Simulation summary

1. complex of lanthanum and an adjacent fourfold-coordinated vacancy in HfO<sub>2</sub> with Δμ(O) set to −4.15 eV: VASP (PBEsol, Makov-Payne) (remark: Fermi level 2 eV below the conduction edge) defect formation energy (DFE) 2.65 eV